crystal  space group  theory  result
Bi8TiF6  Pmmn  r2SCAN meta-GGA  density 7.44 g/cm³; cohesive energy 3.50 eV/atom
GaAl  P-3m1  r2SCAN meta-GGA  density 4.77 g/cm³; cohesive energy 3.17 eV/atom; states at Fermi level 0.351 per eV per atom